Computed values

With r²SCAN, we obtain for the (10-10) surface of V2FePt6 (P-62m) (12.7 Å film) (remark: not the ground state) a WF of 5.0 eV. Calculations on Sc₃SiSe₂ (001) (Immm, #71) (11.5 Å thick) with PBEsol yield a DOS within ~0.2 eV of E_F of 0.402 states/eV per atom.